First-principles data

Formula & Case & Theory & Remark & Adsorption energy with surface reaction, referenced to the gas-phase molecule (exothermic negative) [eV] \\
\hline
MeCHO adsorbed on dried amorphous SiO2, with strained, exposed Si and 1.4 free OH per nm² & coverage 0.69 per nm², reacted: its O on 1 Si, 1 of its C on 1 O, inserted into a surface bond, and in the surface 1 Si-O bond opened & ωB97M-V//r2SCAN+rVV10 & the same calculation in r2SCAN+rVV10 missed its lab check; one small patch, and a learned potential made the glass; the surface is metastable, as it has a lower form; other products may be lower & -2.39 \\
ZnMe2 adsorbed on bare Si(100), with buckled dimers (p(2×2)) & coverage 0.85 per nm², reacted: split into ZnCH3 (on Si) and CH3 (on Si), 1 Zn-C bond opened & HSE06-D3//r2SCAN+rVV10 & the same calculation in r2SCAN+rVV10 missed its lab check & -2.92 \\
WCl6/CoSi2(111), clean surface, Si-Co-Si trilayer termination & coverage 0.91 per nm², reacted: split into WCl5 (on Co and Si) and Cl (on Si), 1 W-Cl bond opened & vdW-DF2 & not checked against measurements; other products may be lower & -1.56 \\
SiMe3Cl adsorbed on bare wurtzite ZnO(10-10) & coverage 0.75 per nm², reacted: split into SiC3H9 (on O) and Cl (on Zn), 1 Si-Cl bond opened & ωB97M-V//r2SCAN+rVV10 & not checked against measurements; other products may be lower & -2.45 \\
InMe3 adsorbed on bare β-Si3N4(0001) & coverage 0.67 per nm², reacted: split into In (on N) and 3 × CH3 (on Si), 3 In-C bonds opened & RPBE-D3//r2SCAN+rVV10 & not checked against measurements; the surface is metastable, as it has a lower form; other products may be lower & -6.14 \\
trisilylamine adsorbed on Ru(0001), with a quarter layer of O in hcp hollows (2×2) & coverage 0.99 per nm², reacted: split into Si3NH4 (on O and Ru) and 5 × H (on Ru), 5 Si-H bonds opened & rev-vdW-DF2 & not checked against measurements; other products may be lower & -4.99 \\
HF adsorbed on AlN(0001), with NH2 on three in four of the top Al atoms and NH3 on the rest & coverage 1.00 per nm², reacted: split into F (on Al) and H (on N), 1 F-H bond opened & ωB97M-V//r2SCAN+rVV10 & not checked against measurements; the slab has an unscreened polarization field; other products may be lower & -1.59 \\
CF3COOH adsorbed on bare θ-TaN(0001), ending in Ta & coverage 1.12 per nm², reacted: split into C2HOF3 (on Ta) and O (on Ta), 1 C-O bond opened & rev-vdW-DF2 & the same calculation in r2SCAN+rVV10 missed its lab check; the surface is metastable, as it has a lower form; other products may be lower & -4.96 \\
H2O2 adsorbed on bare Ti(0001) & coverage 0.84 per nm², reacted: split into 2 × OH (on Ti), 1 O-O bond opened & rev-vdW-DF2 & the same calculation in r2SCAN+rVV10 missed its lab check; the program warned about an electronic state & -8.89 \\
Zr(NEtMe)4 adsorbed on amorphous Al2O3 with 7.2 OH per nm² & coverage 0.45 per nm², reacted: ZrC12H33N4 (with H from the surface, on O) & ωB97M-V//r2SCAN+rVV10 & not checked against measurements; one small patch, and a learned potential made the glass; the surface is metastable, as it has a lower form; other products may be lower & -2.71 \\
Hf(NMe2)4 adsorbed on Mo(110), with half a layer of O in threefold hollows (2×1) & coverage 0.89 per nm², reacted: split into HfC6H18N3 (on Mo and O) and C2H6N (on Mo), 1 Hf-N bond opened & rev-vdW-DF2 & not checked against measurements; other products may be lower & -3.28 \\
atomic Cl adsorbed on GaN(0001), with three Cl for every four top Ga atoms & coverage 0.95 per nm², reacted: on 1 Ga, Cl came loose from the slab, and in the surface 4 Ga-Cl bonds opened and 1 Ga-Cl bond formed & r2SCAN+rVV10 & not checked against measurements; the slab has an unscreened polarization field; other products may be lower & -1.17 \\